DFT results

Y2OS [P4/nmm, No. 129] | HSE | calculated band gap 0.00 eV
KNpH2Cl8 [P-1, No. 2] | r²SCAN+rVV10 | calculated band gap 1.11 eV
LaSiF7 [P21/c, No. 14] | HSE | calculated band gap 9.89 eV
VCuZn6 [Amm2, No. 38] | r²SCAN | calculated band gap 0.00 eV
Na2Bi(AsO4)(CO3) [P21/m, No. 11] | r²SCAN | calculated band gap 4.10 eV
Cs2La2TeS3 [P3m1, No. 156] | r²SCAN+rVV10 | calculated band gap 1.76 eV
RbOsOCl4 [C2/m] | HSE | calculated band gap 1.50 eV
LuAgSi [P-62m] | HSE | calculated band gap 0.00 eV